Calculated properties

| crystal | space group | functional | result |
|---|---|---|---|
| Ga8SnZn2 | Cmmm, no. 65 | r2SCAN meta-GGA | heat of formation 0.12 eV atom⁻¹ |
| Cr2O8Sr3 | P1, no. 1 | HSE06 hybrid DFT | largest magnitude of the magnetisation integrated over one Cr-centred atomic sphere 0.77 Bohr magnetons |
| AlGe6Y2 | C2/m, no. 12 | r2SCAN meta-GGA | average Bader volume per Y atom 16.3 Å3; average Bader volume per Al atom 8.1 Å3; average Bader volume per Ge atom 23.6 Å3 |
| Na2MgSiSe4 | I-4 | r2SCAN meta-GGA | r2SCAN band gap without spin-orbit coupling 3.21 eV |
| BRuW | Pnma, no. 62 | r2SCAN meta-GGA | avg. Bader charge (W) 0.84 e; avg. Bader charge (Ru) -0.29 e; avg. Bader charge (B) -0.55 e |
| GeNbO12P3 | R3c, no. 161 | HSE06 hybrid DFT | computed direct gap E_g^dir 4.77 eV; computed band gap including spin-orbit coupling 4.75 eV |
| Ba2ScMg2Bi4 | C2/m | r2SCAN+rVV10 | absorptive part ε_2 of the interband dielectric function averaged from 800 to 2500 nm 5.7 |
| K2Li2NpS4 | C2/m | r2SCAN meta-GGA | Np magnetic moment 2.95 Bohr magnetons |
| Mn3SnTa2 | P63/mmc, no. 194 | r2SCAN meta-GGA | free-carrier plasma frequency 1.47 eV; Fermi-surface rms average of v_F 1.61 ×10⁵ m/s; electrical resistivity times electron MFP 39.0 ×10⁻¹⁶ Ω m²; smallest intraband plasma frequency 1.46 eV; maximum plasma frequency 1.49 eV; product of bulk resistivity and mean free path (ρ_0λ) along the optimal axis 37.8 ×10⁻¹⁶ Ω m² |
| LaPd2PtP | P4/nmm | r2SCAN meta-GGA | La 5d PDOS at E_F (states/eV/La atom) 0.40; La 4f PDOS at E_F (states/eV/La atom) 0.044; Pd 4d PDOS at E_F (states/eV/Pd atom) 0.30; Pt 5d PDOS at E_F (states/eV/Pt atom) 0.19; P 3p PDOS at E_F (states/eV/P atom) 0.34 |
| B3Co10Ge | Fm-3m, no. 225 | r2SCAN meta-GGA | number of 2p electrons per boron atom in filled states 2.8; band center ε_2p − E_F of occupied B states -4.67 eV |
| TiSnSe2 | P63/mmc | r2SCAN meta-GGA | free-carrier plasma frequency 4.04 eV; Fermi-surface rms average of v_F 5.92 ×10⁵ m/s; electrical resistivity times electron MFP 22.3 ×10⁻¹⁶ Ω m²; smallest intraband plasma frequency 2.06 eV; maximum plasma frequency 4.72 eV; product of bulk resistivity and mean free path (ρ_0λ) along the optimal axis 16.7 ×10⁻¹⁶ Ω m² |